First-principles data

| Formula | Space group | Case | Method | Remark | Result | lab value |
|---|---|---|---|---|---|---|
| Ge₄Si₃C | R3m | As_Ge defect (site 2 of 4), 1 of 16 replaced | r²SCAN | - | density of states within about 0.4 eV of the Fermi energy 0.105 states/eV per atom | - |
| ordered Mg₀.₅Zn₀.₅O (101̄0) surface | R3̄m | film thickness 5.3 Å | GGA-PBE | - | electron affinity 3.80 eV | - |
| Ti₃MoSi₂C₆ (1 0 0) surface | C2 | film thickness 14.5 Å | r²SCAN+D3(BJ) | - | electron work function 3.85 eV | - |
| SrHfSi₃O₉ | P6̄c2 | - | r²SCAN | - | electron effective mass m* 0.52 mₑ | - |
| InTiF4 | P-43m | - | GGA-PBEsol | without LO-TO splitting | highest phonon wavenumber at q = 0 (without LO–TO splitting) 552 1/cm | - |
| Al₃NPAs | P3m1 | Se_As defect (site 2 of 2), 1 of 8 replaced | HSE06 | - | calculated widest DOS gap near the Fermi level EF 0.502 eV; calculated energy of the lowest unoccupied state relative to the highest occupied state 0.000 eV | - |
| AgNO₃ | R3c | Cd_Ag defect, Cd doping level: 12.5% | LDA | doubtful: the moment doesn't fit the electron count, so bands are partly filled on this k-mesh | total spin moment per cell 0.703 Bohr magnetons; highest spin moment of any atom 0.044 Bohr magnetons | - |
| AgInSn | P3m1 | - | GGA-PBE | - | softest optical mode frequency at q = 0 (negative if unstable) 41.09 1/cm | - |
| InSn | P4/mmm | - | r²SCAN | - | density of states within about 0.2 eV of the Fermi energy 0.471 states/eV per atom; mean Fermi velocity ⟨vF⟩ 11.48 10⁵ m/s | - |
| MnBr₂ | - | Li_Mn defect in a sheet, Li doping level: 25% | LDA (VWN) | - | total spin moment per cell 14 Bohr magnetons; highest spin moment of any atom 4.186 Bohr magnetons | - |
| ZrCoH₃ (0 1 0) surface | Cmcm | film thickness 15.4 Å | PET-OMat-S (machine-learned potential) | - | surface energy σ 1.83 J m⁻² | - |
| rutile MnO₂ | - | - | GGA-PBEsol | - | a-axis length 4.377 Å; lattice parameter c 2.832 Å | a = 4.39, c = 2.87 Å (pyrolusite (β, rutile type)) |